| Formula | System | Functional | Remark | Integrated IR absorption intensity per cell, polarised along the surface normal [km/mol] |
|---|---|---|---|---|
| amorphous SiO2 surface model (OH coverage = 4.1 nm⁻²) | band of the bend of OH bonded to Si (the highest in wavenumber of 3 such; one mode per cell) at the reacting site after the step O-H* + SiH3(NiPr2) → O-SiH3* + HNiPr2, 1.5 nm² surface cell | GGA-PBEsol | not checked against measurements; one small patch, and a learned potential made the glass; the product may have lower forms | 19 |
| Si(001)-2×1 surface without adsorbates | band of the rock of SiH2 bonded to two Ge (one mode per cell) at the reacting site after the step SiH2(g) → SiH2* (at the two atoms of one dimer (bare Ge and bare Ge)), 2.4 nm² surface cell | r2SCAN+rVV10 | not checked against measurements; this method's intensities are noisy on Si and Ge, and weak ones by twofold or more; the product may have lower forms | 0.1 |
| β-Si3N4(0001) with 6.0 NH2 and 6.0 NH per nm² | band of the antisymmetric N-H stretch of NH2 bonded to Si (2 modes per cell) at the reacting site after the step N-H* + Hf(NEtMe)4 → N-Hf(NEtMe)3* + HNEtMe, 1.5 nm² cell | GGA-PBEsol | not checked against measurements; the product may have lower forms | 1.1 |